Calculated properties

With HSE06, we obtain for the (011) facet of RbBaPS4 (Pnma) (Rb termination above S, from the bulk band edges) an ionization potential (IP) of 5.10 eV.